Simulation summary

compound, symmetry, theory, result
Ga2 Ge1 Sr1 Zn1, No. 44, DFT (r2SCAN), average volume of strontium atoms by Bader partitioning 19.2 Å³; average volume of zinc atoms by Bader partitioning 18.0 Å³; average volume of gallium atoms by Bader partitioning 20.5 Å³; average volume of germanium atoms by Bader partitioning 25.2 Å³
Mo1 Rh9 Sc2, No. 123, DFT (r2SCAN), average volume of scandium atoms by Bader partitioning 9.2 Å³; average volume of molybdenum atoms by Bader partitioning 12.3 Å³; average volume of rhodium atoms by Bader partitioning 16.0 Å³
Cr2 Gd1 Si2, No. 139, DFT (r2SCAN), average volume of gadolinium atoms by Bader partitioning 17.3 Å³; average volume of chromium atoms by Bader partitioning 13.6 Å³; average volume of silicon atoms by Bader partitioning 20.9 Å³
Nb1 O9 Sr3 Ti2, No. 164, r2SCAN+U, average volume of strontium atoms by Bader partitioning 15.9 Å³; average volume of titanium atoms by Bader partitioning 6.9 Å³; average volume of niobium atoms by Bader partitioning 8.9 Å³; average volume of oxygen atoms by Bader partitioning 12.8 Å³
In7 La3, No. 65, DFT (r2SCAN), average volume of lanthanum atoms by Bader partitioning 24.6 Å³; average volume of indium atoms by Bader partitioning 29.0 Å³
Pd1 Rh1 Sr2 Zn1, No. 44, DFT (r2SCAN), average volume of strontium atoms by Bader partitioning 19.8 Å³; average volume of rhodium atoms by Bader partitioning 28.2 Å³; average volume of palladium atoms by Bader partitioning 27.5 Å³; average volume of zinc atoms by Bader partitioning 20.7 Å³
Y3CuSiSe7, P63, DFT (r2SCAN), average volume of yttrium atoms by Bader partitioning 15.5 Å³; average volume of copper atoms by Bader partitioning 14.2 Å³; average volume of silicon atoms by Bader partitioning 7.8 Å³; average volume of selenium atoms by Bader partitioning 29.9 Å³
CaYAu2, Amm2, DFT (r2SCAN), average volume of calcium atoms by Bader partitioning 13.8 Å³; average volume of yttrium atoms by Bader partitioning 16.9 Å³; average volume of gold atoms by Bader partitioning 33.2 Å³